1. RaSr2F6 (I4/mmm), (100) slab, 6.3 Å thick film: HSE12 electron affinity (EA) 0.7 eV